DFT results

PBEsol on r2SCAN geometries run on W2C (P-31m), dissolved Ge, rich limits set by the pure elements or spontaneous vacancies, ignoring other compounds (remark: the same calculation in r2SCAN missed its lab check) finished: W-rich equilibrium activation enthalpy of diffusion via V_W, with its most stable site as the zero of energy = 3.74 eV, activation energy for W-vacancy-mediated diffusion at equilibrium under C-rich conditions, referenced to the most stable site = 3.64 eV